Simulation summary

According to transition-state theory on HSE06-D3(BJ)//r2SCAN+rVV10, the etch step (*Si)2SiF2 → the surface without it + SiF2(g) (SiF2 leaving; once the site has reacted with 1 F2) on Si(100)-(2×1):F with one F on each dimer atom (1.18 nm² supercell) (remark: r2SCAN+rVV10 missed its lab check on barriers; the products lie above the transition state; the saddle may be that of another motion) has a log10(k [s⁻¹]) of the activated step at 25 °C of -33.3, a log10(k [s⁻¹]) of the activated step at 250 °C of -12.4 and a log10(k [s⁻¹]) of the activated step at 600 °C of -1.2.